Q: What does r2SCAN + Boltzmann transport with a constant mean free path give for Heusler SnNi₂Li (structure optimized with r2SCAN) (remark: not checked against measurements; the lattice has imaginary phonons at 295 K in one or more functionals)?
A: The three-axis-averaged transverse orbital Δρ/ρ(0) at Bℓ = 100 T nm (ℓ the mean free path) is 0.95 %, the three-axis-averaged transverse orbital Δρ/ρ(0) at Bℓ = 1000 T nm (ℓ the mean free path) is 21 %, the longitudinal orbital magnetoresistance Δρ/ρ at Bℓ = 100 T nm, averaged over three axes is 0.13 % and the longitudinal orbital magnetoresistance Δρ/ρ at Bℓ = 1000 T nm, averaged over three axes is 3.8 %.

Task: estimate the r2SCAN + Boltzmann transport with a constant mean free path result for cubic TaH₂ [Fm3̄m] (structure optimized with r2SCAN) (remark: not checked against measurements).
Answer: three-axis-averaged transverse orbital Δρ/ρ(0) at Bℓ = 100 T nm (ℓ the mean free path) 0.45 %, three-axis-averaged transverse orbital Δρ/ρ(0) at Bℓ = 1000 T nm (ℓ the mean free path) 17 %, longitudinal orbital magnetoresistance Δρ/ρ at Bℓ = 100 T nm, averaged over three axes 0.10 % and longitudinal orbital magnetoresistance Δρ/ρ at Bℓ = 1000 T nm, averaged over three axes 3.9 %

Q: What does PBEsol + Boltzmann transport with a constant mean free path give for hexagonal AuLaGe [P6₃mc] (structure optimized with r2SCAN) (remark: not checked against measurements)?
A: The three-axis-averaged transverse orbital Δρ/ρ(0) at Bℓ = 100 T nm (ℓ the mean free path) is 1.3 %, the three-axis-averaged transverse orbital Δρ/ρ(0) at Bℓ = 1000 T nm (ℓ the mean free path) is 75 %, the longitudinal orbital magnetoresistance Δρ/ρ at Bℓ = 100 T nm, averaged over three axes is 0.058 % and the longitudinal orbital magnetoresistance Δρ/ρ at Bℓ = 1000 T nm, averaged over three axes is 1.4 %.

Q: What does LAK + Boltzmann transport with a constant mean free path give for L10 AgSbTe₂ (structure optimized with r2SCAN) (remark: not checked against measurements; without dispersion, so weakly bound layers or chains may lie too far apart; the lattice has imaginary phonons at 295 K in one or more functionals)?
A: The three-axis-averaged transverse orbital Δρ/ρ(0) at Bℓ = 100 T nm (ℓ the mean free path) is 6.6 %, the three-axis-averaged transverse orbital Δρ/ρ(0) at Bℓ = 1000 T nm (ℓ the mean free path) is 190 %, the longitudinal orbital magnetoresistance Δρ/ρ at Bℓ = 100 T nm, averaged over three axes is 2.6 % and the longitudinal orbital magnetoresistance Δρ/ρ at Bℓ = 1000 T nm, averaged over three axes is 41 %.

Task: estimate the PBEsol + Boltzmann transport with a constant mean free path result for cubic Pd₆LuNaO₈ [Pm3̄] (structure optimized with r2SCAN) (remark: not checked against measurements; it has a gap, or nearly one, in some functional, so may be no metal).
Answer: three-axis-averaged transverse orbital Δρ/ρ(0) at Bℓ = 100 T nm (ℓ the mean free path) 4.9 %, three-axis-averaged transverse orbital Δρ/ρ(0) at Bℓ = 1000 T nm (ℓ the mean free path) 140 %, longitudinal orbital magnetoresistance Δρ/ρ at Bℓ = 100 T nm, averaged over three axes 2.0 % and longitudinal orbital magnetoresistance Δρ/ρ at Bℓ = 1000 T nm, averaged over three axes 26 %

Q: What does LAK + Boltzmann transport with a constant mean free path give for tetragonal Rh₅Sc₃B₂ [P4/mbm] (structure optimized with r2SCAN) (remark: not checked against measurements)?
A: The three-axis-averaged transverse orbital Δρ/ρ(0) at Bℓ = 100 T nm (ℓ the mean free path) is 3.1 %, the three-axis-averaged transverse orbital Δρ/ρ(0) at Bℓ = 1000 T nm (ℓ the mean free path) is 68 %, the longitudinal orbital magnetoresistance Δρ/ρ at Bℓ = 100 T nm, averaged over three axes is 1.7 % and the longitudinal orbital magnetoresistance Δρ/ρ at Bℓ = 1000 T nm, averaged over three axes is 38 %.

Task: estimate the PBEsol + Boltzmann transport with a constant mean free path result for cubic ZrB₁₂ [Fm3̄m] (structure optimized with r2SCAN) (remark: not checked against measurements).
Answer: three-axis-averaged transverse orbital Δρ/ρ(0) at Bℓ = 100 T nm (ℓ the mean free path) 0.27 %, three-axis-averaged transverse orbital Δρ/ρ(0) at Bℓ = 1000 T nm (ℓ the mean free path) 12 %, longitudinal orbital magnetoresistance Δρ/ρ at Bℓ = 100 T nm, averaged over three axes 0.13 % and longitudinal orbital magnetoresistance Δρ/ρ at Bℓ = 1000 T nm, averaged over three axes 5.2 %

Task: estimate the HSE06 + Boltzmann transport with a constant mean free path result for orthorhombic Ni₃Y₂Si₅ [Ibam] (relaxed using the r2SCAN functional, c the shortest axis and b the longest) (remark: not checked against measurements).
Answer: three-axis-averaged transverse orbital Δρ/ρ(0) at Bℓ = 100 T nm (ℓ the mean free path) 4.3 %, three-axis-averaged transverse orbital Δρ/ρ(0) at Bℓ = 1000 T nm (ℓ the mean free path) 90 %, longitudinal orbital magnetoresistance Δρ/ρ at Bℓ = 100 T nm, averaged over three axes 2.0 % and longitudinal orbital magnetoresistance Δρ/ρ at Bℓ = 1000 T nm, averaged over three axes 33 %

Task: estimate the r2SCAN + Boltzmann transport with a constant mean free path result for SrPdGa3 [Cmcm] (r2SCAN structure, axes c < a < b) (remark: not checked against measurements).
Answer: three-axis-averaged transverse orbital Δρ/ρ(0) at Bℓ = 100 T nm (ℓ the mean free path) 2.8 %, three-axis-averaged transverse orbital Δρ/ρ(0) at Bℓ = 1000 T nm (ℓ the mean free path) 52 %, longitudinal orbital magnetoresistance Δρ/ρ at Bℓ = 100 T nm, averaged over three axes 1.5 % and longitudinal orbital magnetoresistance Δρ/ρ at Bℓ = 1000 T nm, averaged over three axes 24 %

Q: What does PBEsol + Boltzmann transport with a constant mean free path give for orthorhombic RuTaTe₄ [Pmn2₁] (r2SCAN-relaxed structure, a < b < c) (remark: not checked against measurements; without dispersion, so weakly bound layers or chains may lie too far apart)?
A: The three-axis-averaged transverse orbital Δρ/ρ(0) at Bℓ = 100 T nm (ℓ the mean free path) is 2.6 %, the three-axis-averaged transverse orbital Δρ/ρ(0) at Bℓ = 1000 T nm (ℓ the mean free path) is 88 %, the longitudinal orbital magnetoresistance Δρ/ρ at Bℓ = 100 T nm, averaged over three axes is 1.2 % and the longitudinal orbital magnetoresistance Δρ/ρ at Bℓ = 1000 T nm, averaged over three axes is 20 %.

Q: What does r2SCAN with spin–orbit coupling + Boltzmann transport with a constant mean free path give for cubic Ga₃RuY [Pm3̄m] (structure optimized with r2SCAN) (remark: not checked against measurements)?
A: The three-axis-averaged transverse orbital Δρ/ρ(0) at Bℓ = 100 T nm (ℓ the mean free path) is 2.0 %, the three-axis-averaged transverse orbital Δρ/ρ(0) at Bℓ = 1000 T nm (ℓ the mean free path) is 46 %, the longitudinal orbital magnetoresistance Δρ/ρ at Bℓ = 100 T nm, averaged over three axes is 0.67 % and the longitudinal orbital magnetoresistance Δρ/ρ at Bℓ = 1000 T nm, averaged over three axes is 11 %.

Q: What does PBEsol + Boltzmann transport with a constant mean free path give for orthorhombic AuBiPb₂Te₂S₃ [Pmmn] (relaxed using the r2SCAN functional, a the shortest axis and b the longest) (remark: not checked against measurements; without dispersion, so weakly bound layers or chains may lie too far apart)?
A: The three-axis-averaged transverse orbital Δρ/ρ(0) at Bℓ = 100 T nm (ℓ the mean free path) is 1.7 %, the three-axis-averaged transverse orbital Δρ/ρ(0) at Bℓ = 1000 T nm (ℓ the mean free path) is 69 %, the longitudinal orbital magnetoresistance Δρ/ρ at Bℓ = 100 T nm, averaged over three axes is 0.36 % and the longitudinal orbital magnetoresistance Δρ/ρ at Bℓ = 1000 T nm, averaged over three axes is 4.3 %.

Q: What does r2SCAN + Boltzmann transport with a constant mean free path give for orthorhombic Ba₂NaO [Cmme] (relaxed using the r2SCAN functional, a the shortest axis and b the longest) (remark: not checked against measurements; without dispersion, so weakly bound layers or chains may lie too far apart)?
A: The three-axis-averaged transverse orbital Δρ/ρ(0) at Bℓ = 100 T nm (ℓ the mean free path) is 2.0 %, the three-axis-averaged transverse orbital Δρ/ρ(0) at Bℓ = 1000 T nm (ℓ the mean free path) is 47 %, the longitudinal orbital magnetoresistance Δρ/ρ at Bℓ = 100 T nm, averaged over three axes is 0.89 % and the longitudinal orbital magnetoresistance Δρ/ρ at Bℓ = 1000 T nm, averaged over three axes is 18 %.

Task: estimate the LAK + Boltzmann transport with a constant mean free path result for tetragonal InAu₂Lu₂ [P4/mbm] (structure optimized with r2SCAN) (remark: not checked against measurements).
Answer: three-axis-averaged transverse orbital Δρ/ρ(0) at Bℓ = 100 T nm (ℓ the mean free path) 3.2 %, three-axis-averaged transverse orbital Δρ/ρ(0) at Bℓ = 1000 T nm (ℓ the mean free path) 64 %, longitudinal orbital magnetoresistance Δρ/ρ at Bℓ = 100 T nm, averaged over three axes 2.2 % and longitudinal orbital magnetoresistance Δρ/ρ at Bℓ = 1000 T nm, averaged over three axes 28 %

Q: What does LAK + Boltzmann transport with a constant mean free path give for monoclinic NbCuTe₂ [P2₁/m] (structure optimized with r2SCAN, axes chosen so that c > a > b) (remark: not checked against measurements)?
A: The three-axis-averaged transverse orbital Δρ/ρ(0) at Bℓ = 100 T nm (ℓ the mean free path) is 2.0 %, the three-axis-averaged transverse orbital Δρ/ρ(0) at Bℓ = 1000 T nm (ℓ the mean free path) is 54 %, the longitudinal orbital magnetoresistance Δρ/ρ at Bℓ = 100 T nm, averaged over three axes is 1.0 % and the longitudinal orbital magnetoresistance Δρ/ρ at Bℓ = 1000 T nm, averaged over three axes is 24 %.

Task: estimate the LAK + Boltzmann transport with a constant mean free path result for orthorhombic Pd₄BaB [Pnma] (structure optimized with r2SCAN, axes chosen so that c > a > b) (remark: not checked against measurements).
Answer: three-axis-averaged transverse orbital Δρ/ρ(0) at Bℓ = 100 T nm (ℓ the mean free path) 4.4 %, three-axis-averaged transverse orbital Δρ/ρ(0) at Bℓ = 1000 T nm (ℓ the mean free path) 110 %, longitudinal orbital magnetoresistance Δρ/ρ at Bℓ = 100 T nm, averaged over three axes 2.5 % and longitudinal orbital magnetoresistance Δρ/ρ at Bℓ = 1000 T nm, averaged over three axes 38 %

Q: What does HSE06 + Boltzmann transport with a constant mean free path give for monoclinic Rh₃Te₄ [C2/m] (r²SCAN geometry, b < c < a setting) (remark: not checked against measurements)?
A: The three-axis-averaged transverse orbital Δρ/ρ(0) at Bℓ = 100 T nm (ℓ the mean free path) is 1.3 %, the three-axis-averaged transverse orbital Δρ/ρ(0) at Bℓ = 1000 T nm (ℓ the mean free path) is 37 %, the longitudinal orbital magnetoresistance Δρ/ρ at Bℓ = 100 T nm, averaged over three axes is 0.98 % and the longitudinal orbital magnetoresistance Δρ/ρ at Bℓ = 1000 T nm, averaged over three axes is 29 %.

Q: What does r2SCAN with spin–orbit coupling + Boltzmann transport with a constant mean free path give for tetragonal GaPd₅P [P4/mmm] (structure optimized with r2SCAN) (remark: not checked against measurements; the lattice has imaginary phonons at 295 K in one or more functionals)?
A: The three-axis-averaged transverse orbital Δρ/ρ(0) at Bℓ = 100 T nm (ℓ the mean free path) is 0.81 %, the three-axis-averaged transverse orbital Δρ/ρ(0) at Bℓ = 1000 T nm (ℓ the mean free path) is 36 %, the longitudinal orbital magnetoresistance Δρ/ρ at Bℓ = 100 T nm, averaged over three axes is 0.22 % and the longitudinal orbital magnetoresistance Δρ/ρ at Bℓ = 1000 T nm, averaged over three axes is 8.6 %.

Task: estimate the PBEsol + Boltzmann transport with a constant mean free path result for orthorhombic NiTiAs [Pnma] (structure optimized with r2SCAN, axes chosen so that c > a > b) (remark: not checked against measurements).
Answer: three-axis-averaged transverse orbital Δρ/ρ(0) at Bℓ = 100 T nm (ℓ the mean free path) 2.7 %, three-axis-averaged transverse orbital Δρ/ρ(0) at Bℓ = 1000 T nm (ℓ the mean free path) 55 %, longitudinal orbital magnetoresistance Δρ/ρ at Bℓ = 100 T nm, averaged over three axes 1.8 % and longitudinal orbital magnetoresistance Δρ/ρ at Bℓ = 1000 T nm, averaged over three axes 33 %

Task: estimate the HSE06 + Boltzmann transport with a constant mean free path result for tetragonal Cd₁₁Ba [I4₁/amd] (structure optimized with r2SCAN) (remark: not checked against measurements).
Answer: three-axis-averaged transverse orbital Δρ/ρ(0) at Bℓ = 100 T nm (ℓ the mean free path) 4.4 %, three-axis-averaged transverse orbital Δρ/ρ(0) at Bℓ = 1000 T nm (ℓ the mean free path) 73 %, longitudinal orbital magnetoresistance Δρ/ρ at Bℓ = 100 T nm, averaged over three axes 2.3 % and longitudinal orbital magnetoresistance Δρ/ρ at Bℓ = 1000 T nm, averaged over three axes 24 %

Q: What does HSE06 + Boltzmann transport with a constant mean free path give for hexagonal Lu₅Ge₃ [P6₃/mcm] (structure optimized with r2SCAN) (remark: not checked against measurements)?
A: The three-axis-averaged transverse orbital Δρ/ρ(0) at Bℓ = 100 T nm (ℓ the mean free path) is 1.9 %, the three-axis-averaged transverse orbital Δρ/ρ(0) at Bℓ = 1000 T nm (ℓ the mean free path) is 41 %, the longitudinal orbital magnetoresistance Δρ/ρ at Bℓ = 100 T nm, averaged over three axes is 0.74 % and the longitudinal orbital magnetoresistance Δρ/ρ at Bℓ = 1000 T nm, averaged over three axes is 14 %.

Q: What does r2SCAN with spin–orbit coupling + Boltzmann transport with a constant mean free path give for 1T-Ta₂CS₂ (structure optimized with r2SCAN) (remark: not checked against measurements; without dispersion, so weakly bound layers or chains may lie too far apart)?
A: The three-axis-averaged transverse orbital Δρ/ρ(0) at Bℓ = 100 T nm (ℓ the mean free path) is 1.8 %, the three-axis-averaged transverse orbital Δρ/ρ(0) at Bℓ = 1000 T nm (ℓ the mean free path) is 58 %, the longitudinal orbital magnetoresistance Δρ/ρ at Bℓ = 100 T nm, averaged over three axes is 1.6 % and the longitudinal orbital magnetoresistance Δρ/ρ at Bℓ = 1000 T nm, averaged over three axes is 26 %.

Task: estimate the r2SCAN with spin–orbit coupling + Boltzmann transport with a constant mean free path result for FeB-type PtY (r²SCAN geometry, b < c < a setting) (remark: not checked against measurements).
Answer: three-axis-averaged transverse orbital Δρ/ρ(0) at Bℓ = 100 T nm (ℓ the mean free path) 1.8 %, three-axis-averaged transverse orbital Δρ/ρ(0) at Bℓ = 1000 T nm (ℓ the mean free path) 59 %, longitudinal orbital magnetoresistance Δρ/ρ at Bℓ = 100 T nm, averaged over three axes 0.72 % and longitudinal orbital magnetoresistance Δρ/ρ at Bℓ = 1000 T nm, averaged over three axes 14 %

Q: What does r2SCAN + Boltzmann transport with a constant mean free path give for ZrIn3 [I4/mmm] (r2SCAN structure) (remark: not checked against measurements)?
A: The three-axis-averaged transverse orbital Δρ/ρ(0) at Bℓ = 100 T nm (ℓ the mean free path) is 1.6 %, the three-axis-averaged transverse orbital Δρ/ρ(0) at Bℓ = 1000 T nm (ℓ the mean free path) is 48 %, the longitudinal orbital magnetoresistance Δρ/ρ at Bℓ = 100 T nm, averaged over three axes is 1.0 % and the longitudinal orbital magnetoresistance Δρ/ρ at Bℓ = 1000 T nm, averaged over three axes is 26 %.